crystal	space group	case	method	theoretical electronic band gap of the fully Li-deintercalated structure [eV]
Li3Mn4O8	C2/m	-	r²SCAN+U	2.24
lithium cobalt arsenate	Imma	element: Li	r²SCAN+U	1.66